First-principles data

formula & symmetry & method & formation energy from the elements [eV atom⁻¹] \\
\hline
Y$_2$Ni$_3$Si$_6$ & P-3m1, trigonal & r²SCAN & -0.68 \\
Nb$_2$MoO$_8$ & P1, triclinic & HSE06 & -2.44 \\
BaPt$_4$CdB$_2$ & I-42m, tetragonal & r²SCAN & -0.57 \\
TaO$_2$F & R32, rhombohedral & r²SCAN & -3.27 \\